DFT results

| compound | space group | functional | remark | E_f [eV atom⁻¹] |
|---|---|---|---|---|
| Ti2Al3Ru3 | R-3m | DFT (PBEsol) | - | -0.40 |
| FePtZnCu | I-4m2 | MACE-MPA-0 (machine-learned potential) | - | -0.17 |
| LiSbF6 | Fm-3m | SCAN | doubtful: it includes the strain energy of another functional's geometry | -2.70 |
| Sn4Zr4CN | C2/m | hybrid DFT (HSE06) | doubtful: it includes the strain energy of another functional's geometry | 0.34 |
| Sr4PbSnS6 | C2/m | DFT (r2SCAN) | - | -1.82 |
| Y2CoFeCSi2 | Cm | DFT (LDA) | doubtful: it includes the strain energy of another functional's geometry | -0.81 |
| Sr2CoIn2O6 | C2/m | WC | doubtful: it includes the strain energy of another functional's geometry | -1.57 |
| ordered Sr2Ag3Al0.5Ga0.5 | Fmm2 | r2SCAN+SOC | doubtful: it includes the strain energy of another functional's geometry | -0.28 |